DFT results

| Crystal | Symmetry | Case | Theory | Surface energy γ relative to the bulk crystal and gas-phase H2 [J/m²] |
|---|---|---|---|---|
| Ge-I (1 1 0) surface | - | 6.0 Å layer with hydrogen surface passivation | DFT (PBE) | 0.347 |
| 3C-SiC (1 1 0) surface | - | 6.2 Å layer with hydrogen surface passivation | PET-MAD-S 1.6+D3(BJ) (machine-learned potential) | 0.270 |
| zinc-blende SiGe | F-43m | (110) surface, 15.7 Å film, hydrogen-capped | DFT (PBEsol) | 0.294 |